DFT results

tetragonal Ir5CoAl4 (No. 123)
functional: PET-OMat-S (machine-learned potential)
Hill shear modulus: 110.6 GPa
E_Hill: 285.9 GPa
second-order elastic constant C11: 357.3 GPa
second-order elastic constant C12: 155.3 GPa
second-order elastic constant C13: 182.5 GPa
second-order elastic constant C33: 311.3 GPa